When the Ta interstitial (Ta_i) in Mo3Si (Pm-3n) is calculated with optB86b-vdW on r2SCAN geometries (remark: not checked against measurements; it pushes an atom of Mo off its site), the Ta defect formation energy (reference: elemental bulk Ta) is 6.86 eV.

When a C atom (bonded to 3 H and Si; one of 3 alike) of intact adsorbed trimethyl(pyrrolidino)silane on hydroxylated anatase TiO2(001), with 4.7 terminal OH per nm² (coverage 0.78 per nm²) is calculated with HSE06 ΔSCF on r2SCAN+rVV10 geometries (remark: its lab check passed, but had no case like this; the real surface's full reconstruction is left out; at best metastable, as a reacted form is lower), the C 1s binding energy (referenced to the vacuum level of the adsorbate-free surface, calibrated to one measured line) is 289.42 eV.

We ran HSE06+rVV10 on r2SCAN+rVV10 geometries on lone cadmium atom on a free-standing one-layer 1T-SnS2 membrane with two S vacancies, one in each face and as near each other as possible (initial adsorption site, periodic layer of 46 atoms per supercell) and found that its absolute HOMO level on the vacuum scale, atom side is -5.98 eV and its lowest unoccupied level relative to vacuum on the atom side is -4.67 eV.

When a Ge-on-Al substitution adjacent to a Zn-on-Al substitution (GeAl–ZnAl) in sapphire (Al2O3) (charge 0, atom: O with 2 Al at 1.84 to 1.86 Å, 1 Ge at 1.91 Å and 1 Zn at 2.26 Å, 1.9 Å from the defect) is calculated with HSE06 ΔSCF on r2SCAN geometries (remark: such values missed their lab check), the O 1s core-level binding energy shift from the defect-free crystal is -0.14 eV.

We ran HSE06 on r2SCAN geometries on InGaZnO4 (R3m) containing 1.4×10²¹ cm⁻³ of Mn_Zn defects (11.1% of Zn sites) (layered Ga/Zn ordering, periodically repeated neutral impurities, r2SCAN lattice of the pure host crystal, spin-orbit coupling not included) (remark: not checked against measurements; one dopant per cell can't show mixed charge states) and found that its number of delocalized host-band carriers per dopant atom is 0.00.

When the reaction of HCl with Al(OH)2(H2O)–NH2 (model compound for AlN) that cleaves the Al–N linkage in aqueous solution (3 additional explicit water molecules, 1 M preassociated etchant, incoming ligand binds to the metal first) is calculated with PBE0-D3(BJ)/SMD//B3LYP-D4 (remark: this method missed its lab check; includes the metal's uptake of water; the metal may hold too few waters), the Gibbs energy change ΔG for forming the prereaction complex from the separated reactants at 25 °C is -20.0 kJ mol⁻¹, the Gibbs free energy difference ΔG at 25 °C of transition state 1 (Al-Cl formation accompanied by H transfer) with respect to the sum of the isolated reactants is -1.2 kJ mol⁻¹, the Gibbs free energy change from the separated reactants to the bond-intact intermediate bearing a new non-water ligand on the metal center at 25 °C is -11.0 kJ mol⁻¹, the Gibbs free energy change ΔG on going from the separated reactants to the second TS (Al–N scission) at 25 °C is 21.1 kJ mol⁻¹ and the ΔG of the product complex vs. separated reactants (25 °C) is -33.5 kJ mol⁻¹.

We ran PBEsol on HSE06 geometries on Mn on Si's site in 3C-SiC (F-43m) (3C polytype, charge +1, spin 1, about Td symmetry, nucleus: Si with 4 C at 1.88 to 1.89 Å, 5.34 Å from the atom with the most spin, mean of 12 alike) (remark: may be spin-contaminated) and found that its integrated spin magnetization in the atom's Voronoi volume is 0.000 electrons.

When an O atom (in ClOW; bonded to W, and to W of the surface) of reacted WOCl4 (split into ClOW (on W) and 3 × Cl (on W)) on adsorbate-free W(110) (θ = 0.88 nm⁻²) is calculated with r2SCAN ΔSCF on r2SCAN+rVV10 geometries (remark: its lab check passed, but had no case like this; other products may be lower), the binding energy of the O 1s photoemission line (zero at the Fermi level, calibrated using one measured line) is 530.02 eV.

We ran RPBE on Sn incorporated on the Si sublattice where Si-terminated CoSi2(111) meets β-Si3N4(0001) in a coincidence lattice (1 solute per 0.49 nm², 4:1 surface unit cell match, twist angle 0°, Si3N4 strain -1.2% and -1.2%) (remark: the same calculation in r2SCAN missed its lab check; an idealized interface, with no sites tried inside the Si3N4; depends on the coverage, as the cell is narrow; the fracture surfaces are metastable; includes a transfer of charge that parted faces wouldn't have) and found that its Rice-Wang change in cleavage work per impurity atom (negative when embrittling), impurity left on the Si3N4 side of the cleaved interface is -0.97 eV.

When Si–N bond cleavage by aqueous OH⁻ in the silicon nitride cluster model Si(OH)3-NHSiH3 (explicit solvation by 4 further H2O, 1 mol dm⁻³ etchant, by an associative mechanism) is calculated with r2SCAN-D4/SMD//B3LYP-D4 (remark: this method missed its lab check; the change with temperature is unreliable; ωB97M-V's Si-N barriers are far below those from measured etch rates), the log10 of the Eyring rate constant per bond (s⁻¹) at 80 °C and 1 M etchant is 3.9.

When gaseous SiCl3(iPr-amd)⁻ (doublet, anion of: trichloro(N,N'-diisopropylacetamidinato)silane) is calculated with ωB97X-D3(BJ), the widest Cl–Si–N angle is 155 degrees and the N–Si–N angle is 74 degrees.

When an O vacancy near the interface of a HfO2 and SiO2 bilayer on Si(001), HfO2 outermost (interface 3, second contact of SiO2 with HfO2, 2.3 Å into a-SiO2, site coordinated by 2 Si) is calculated with r²SCAN (remark: one site in one model; a metastable level in HSE06; includes a wider rearrangement of the stack; not converged with the cell's size; the same calculation in HSE06 missed its lab check), the +2/+1 CTL with respect to the VBM of Si is 0.51 eV.

When Ca on In's site in bixbyite In2O3 (Ia-3) (C2-symmetric In site, charge +1, no free-carrier scattering, 1e20 defects/cm³) is calculated with PBEsol (partly with r2SCAN force constants) + T-matrix and Boltzmann transport (remark: the same calculation in r2SCAN missed its lab check on dopants that give free carriers; the defect's scattering is probably a little low), the lattice contribution to thermal conductivity at 300 K including boundary scattering with Lb = 20 nm is 3.20 W/(m·K), the lattice contribution to thermal conductivity at 300 K including boundary scattering with Lb = 100 nm is 5.11 W/(m·K) and the lattice contribution to thermal conductivity at 300 K including boundary scattering with Lb = 1000 nm is 8.40 W/(m·K).

We ran r²SCAN on an O vacancy holding one H (charge -1; with two electrons trapped on metals) in amorphous In-Ga-Zn oxide (In:Ga:Zn = 1:4:1) (remark: not checked against measurements; a learned potential made the glass; with the core hole its sign may differ; some sites may ionize in a larger cell; some sites include a lasting rearrangement of the glass; most sites are probably less stable than at charge +1) and found that its 1σ dispersion of the initial-state O 1s binding energy shift among 26 sites, averaged per site over O within 4 Å of the defect, relative to the same atoms without the defect is 0.08 eV.

When interstitial O in amorphous InGaZnO4 (cooling rate of 270 × 10¹² K/s) (site that relaxes to a peroxide ion in charge state 0, with one O bonded to two Ga at 1.98 and 2.12 Å and the second O to two In at 2.09 and 2.22 Å, EF = E_CBM, μ referenced to ½O2) is calculated with DD-PBE0 (remark: a learned potential made the glass; not checked against measurements, and a related check on crystals missed; one site in one model; includes a lasting rearrangement of the glass), the defect formation energy, q = -2 is -2.58 eV.

When a B-on-Ga substitution adjacent to a Ca-on-Ga substitution (BGa–CaGa) in GaN (charge 0, spin 1/2, about Cs symmetry, nucleus: N with 4 Ga at 1.94 to 1.95 Å, 2.99 Å from the atom with the most spin, mean of 2 alike) is calculated with PBEsol on HSE06 geometries, the ¹⁴N Fermi contact hyperfine constant is 3.30 MHz, the axial part b of the ¹⁴N hyperfine interaction (A∥ = a_iso + 2b) is 3.41 MHz and the integrated spin magnetization in the atom's Voronoi volume is 0.064 electrons.

When an O atom (bonded to 4 Zn; 3.79 Å from the defect) at an O vacancy (charge 0; the missing O was bonded to 1 Ga and 3 Zn; nearest metals Zn at 1.7 Å, Zn at 1.8 Å, Zn at 1.9 Å, Ga at 3.0 Å and Zn at 3.2 Å) in a-Ga-Zn-O (cation ratio Ga:Zn = 1:2) is calculated with HSE06 on r2SCAN geometries (remark: such values missed their lab check; a learned potential made the glass; includes a lasting rearrangement of the glass), the C_Q(¹⁷O) is 2.60 MHz.

We ran ωB97M-V/C-PCM//B3LYP-D4 on the aqueous cleavage of the Si-O bond of Si(OH)3-OC(O)CH3 (a cluster model of deposited SiO2) by water (3 further explicit waters, in pure water, associative path) (remark: this method missed its lab check; rough, as its top isn't a saddle) and found that its ΔG‡ at 25 °C (maximum rise in G from the reactants or any prior minimum) is 53.6 kJ mol⁻¹ and its log10 of the reaction rate per bond in 1/s from the Eyring equation for pure water at 25 °C is 3.4.

When Al substituting for Zr paired with an O vacancy at the 180° domain wall on (010) in polar orthorhombic (Pca2₁) ZrO2 (opposite sign of tetragonal distortion in the two domains, no polar-layer offset, local Pbca structure, defect of charge +1 at fractional coordinates (0, 0, 0) and (-0.25, -0.25, -0.25) of the paraelectric parent, 3-coordinated oxygen site, wall area 54 Å² per defect) is calculated with HSE06 on r2SCAN+rVV10 geometries (remark: not checked against measurements; the defect partly reverses its neighbours; the defect changes its form as the wall passes; uncorrected for its images' field, which can attract the wall), the magnitude of the energy change of the defect from one domain to the other is 0.365 eV.

We ran r2SCAN+rVV10 on the reaction Ge-Se + HF → Ge-F + H-Se of one molecule with one Ge-Se bond in a-GeSe (at one 2.37 Å bond picked as typical, with the attacked Ge bonded to 2 Se and 2 Ge, and the leaving Se to 2 Ge at an angle of 107° to the bond, before the molecule comes) (remark: a learned potential made the glass) and found that its QTAIM charge of the attacked Ge center is 0.53 e and its q_Bader(leaving Se) is -0.63 e.

We ran HSE06 ΔSCF on r2SCAN+rVV10 geometries on a surface Zn atom (bonded to O and 2 F, and to N of the adsorbate; 0.2 Å below the adsorbate-free surface's top heavy atom) beside intact adsorbed SiMe2(NMe2)2 on fluorinated wurtzite-phase ZnO(10-10) carrying 11.9 F/nm² (θ = 0.75 nm⁻²) (remark: its lab check passed, but had no case like this; the surface is metastable, as it has a lower form; its calibration, in a metal, may not carry over; a bond of the surface opens) and found that its Zn 2p3/2 binding energy (referenced to the vacuum level of the adsorbate-free surface, calibrated to one measured line) is 1028.06 eV.

We ran ωB97M-V//ωB97X-D3(BJ) on gaseous RhCl3F3 (remark: the doublet is spin-contaminated, so the true gap may be twice this; a ground state's spin is unsure; a species has a lower, rearranged form) and found that its doublet energy relative to the quartet state is 2.6 kJ mol⁻¹.

When a Sn-on-Al substitution (SnAl) in rhombohedral LaAlO3 (R-3c) (spin-polarized, total moment 1 μB at charge state 0 and 0 μB at charge state -1) is calculated with DD-r2SCAN (remark: one charge is never the lowest (negative U); from an extrapolated curve; such barriers missed their lab check, and real ones can be far lower), the classical activation energy for electron capture at charge 0, from the CC diagram is 0.05 eV and the Marcus electron-capture barrier, q = 0 is 0.05 eV.

We ran DD-RSH-CAM on a Br-on-O substitution (BrO) in YAG (Y3Al5O12) (Ia-3d) and found that its nearest-neighbour Br–O distance, charge state +5 is 1.69 Å, its off-centre displacement of the Br atom at charge +5 is 1.14 Å, its nearest-neighbour Br–Al distance, charge state +2 is 2.50 Å, its off-centre displacement of the Br atom at charge +2 is 0.58 Å, its nearest-neighbour Br–Al distance, charge state +1 is 2.31 Å and its off-centre displacement of the Br atom at charge +1 is 0.33 Å.

When Si–O bond cleavage in SiF3-OSiH3 (a cluster model of SiO2) by OH⁻ in aqueous solution (1 extra explicit H2O, 1 M etchant, associative mechanism) is calculated with LC-ωPBE-D3(BJ)/SMD//B3LYP-D4 (remark: this method missed its lab check; no saddle was found, so a constrained structure stands in for it; with so few waters the separated reactants lie too high, so the etchant seems too reactive), the Gibbs free energy difference ΔG at 25 °C of transition state 1 (Si-O formation accompanied by H transfer) with respect to the sum of the isolated reactants is 31.6 kJ mol⁻¹.

We ran rev-vdW-DF2 on CH3CH(CH2)NCHCNC(CH3)CH3 adsorbed on Co/Si-terminated CoSi2(110) (remark: this method missed its lab check) and found that its formation energy (gas-phase references: CH4, NH3, H2) is 6.80 eV.

We ran rev-vdW-DF2 on subsurface interstitial O under the Al-terminated NiAl(100) surface (the most weakly bound atom of an adsorbed layer of 4.5 O atoms/nm² (3 per cell), with the others left on the surface, most stable site 2.15 to 4.3 Å deep) (remark: the layer reconstructs the surface, and other reconstructions may be lower; metastable, as a structure with a displaced host atom lies lower) and found that its maximum host displacement Δr_max due to all O atoms in the cell is 1.93 Å and its substrate distortion energy E_dist per cell from all oxygen atoms combined is 2.34 eV.

When a vacancy of Si in Si2N2O (Cmc21) (in its lowest form at each charge) is calculated with DD-r2SCAN (remark: a doubtful state; not checked against measurements), the ΔV_rel (q = +1, EF = EV) is -11.5 Å3 and the ΔV_rel (q = +1, EF = EC) is -1.3 Å3.

When the reaction TiCl4 → TiCl3* + Cl* (dissociative adsorption) on bare Cu2O(111) (slab area 1.24 nm² per cell) is calculated with transition-state theory on HSE06-D3(BJ)//r2SCAN+rVV10 (remark: r2SCAN+rVV10 missed its lab check on barriers; its electronic state is in doubt; other bonds change too), the log10(kf/s⁻¹) at 100 °C starting from the adsorbed pre-reaction complex is 6.8, the log10(kf/s⁻¹) at 200 °C starting from the adsorbed pre-reaction complex is 8.2, the log10(kf/s⁻¹) at 300 °C starting from the adsorbed pre-reaction complex is 9.1 and the log10(kf/s⁻¹) at 400 °C starting from the adsorbed pre-reaction complex is 9.7.

When an O atom (bonded to 1 In and 3 Zn; 3.10 Å from the defect) at interstitial H (charge +1; as a hydroxyl; nearest metals Zn at 2.4 Å, Zn at 2.4 Å, Zn at 2.5 Å, Zn at 2.8 Å and Zn at 2.8 Å) in a-In-Zn-O (cation ratio In:Zn = 1:5) is calculated with HSE06 on r2SCAN geometries (remark: such values missed their lab check; a learned potential made the glass), the C_Q(¹⁷O) is 1.51 MHz.

When the reaction Ru(EtCp)2* → Ru(cyclo[C(CHCH3)CHCHCHCH])(EtCp)* + H* on Al-terminated RuAl(100) precovered with 22.3 Ru per nm² (1.61 nm² cell) is calculated with r2SCAN+rVV10//rev-vdW-DF2 (remark: the same calculation in rev-vdW-DF2 missed its lab check on clean surfaces' barriers; may include the slab's own magnetism; an adsorbate's ring lies on the surface, and has nearly left its metal; it may split as it lands; the search may have missed a lower arrangement of the layer), the ETS − EIS, with the adsorbed reactant as initial state is 0.10 eV.

We ran r²SCAN on an O atom (bonded to 2 Ga and 1 Zn; 3.63 Å from the defect) at an O vacancy holding one H (charge +1; as H on metal; the missing O was bonded to 3 Ga; nearest metals Ga at 1.7 Å, Ga at 2.1 Å, Ga at 3.0 Å, Ga at 3.0 Å and Zn at 3.1 Å) in a-Ga-Zn-O (cation ratio Ga:Zn = 2:1) (remark: such values missed their lab check; a learned potential made the glass) and found that its C_Q(¹⁷O) is 5.08 MHz and its EFG tensor asymmetry is 0.23.